Computed values

## MgZn4SSe4 (space group I-4m2)
PBEsol results
ε<sub>s</sub>: 9.5

## Sc5AgSe8 (space group F-43m)
PBEsol results
remark: doubtful
ε<sub>s</sub>: 16.4

## reidite-type hafnium(IV) silicate, +2.4% (110) biaxial strain
PBEsol results
ε<sub>s</sub>: 15.8
measured: unstrained HfSiO4 (amorphous): static permittivity = 11

## CsLiPtF<sub>6</sub> (space group P312)
PBEsol results
ε<sub>s</sub>: 5.3

## Ca<sub>2</sub>MgBiAs (space group Cmc2<sub>1</sub>)
PBEsol results
remark: doubtful
ε<sub>s</sub>: 21.1

## Na<sub>3</sub>TaSe<sub>4</sub> (space group I-42m)
r2SCAN+D3(BJ)-ATM results
ε<sub>s</sub>: 5.9

## spinel cadmium indium oxide, -2% (110) biaxial strain
PBEsol results
remark: doubtful
ε<sub>s</sub>: 11.0

## RbMgTlF<sub>4</sub> (space group I4mm), +1.2% (001) biaxial strain
r2SCAN+D4 results
ε<sub>s</sub>: 14.0

## ordered NaAlS<sub>1.5</sub>Se<sub>0.5</sub> (space group C2)
PBEsol results
ε<sub>s</sub>: 8.1

## caesium silver bismuth chloride double perovskite
PBEsol results
ε<sub>s</sub>: 13.7

## LuCu<sub>2</sub>GaS<sub>4</sub> (space group I-4)
PBEsol results
ε<sub>s</sub>: 10.3

## zinc-blende ZnS (space group F-43m), +1% uniaxial strain along [001]
r2SCAN+D4 results
ε<sub>s</sub>: 8.4
measured: unstrained ZnS (cubic (-43m), F-43m): static permittivity = 8.37